Formula	System	Method	Remark	Maximum depth d_max of Xe below the topmost host atom (negative above it) [Å]	Projectile–Si distance of closest approach [Å]	Largest recoil energy imparted to any one silicon atom of the target [eV]
pristine Si(100) in the p(2×2) asymmetric-dimer structure	one impact of a neutral 25 eV Xe atom, at normal incidence, lateral offsets 1.79 Å from Si at the top and 0.84 Å from Si 1.4 Å down from the top, surface at 0 K	r²SCAN molecular dynamics	one trajectory, not a mean	2.75	2.25	2.71